{"compound": "GaAl4As5", "space_group": "R3m", "method": "PBE+D3(BJ)", "electron effective mass [m0]": 0.09}